Computed values

Task: estimate the HSE06-D3(BJ) on r²SCAN+rVV10 geometries result for a 4-layer stack of MoS2 in AbA BaB AbA BaB stacking (sites lettered from the bottom, anions in capitals) (remark: not checked against measurements).
Answer: electrostatic potential step (vacuum above minus below) 0.0 mV and out-of-plane 2D polarization (positive upward) 0.000 pC/m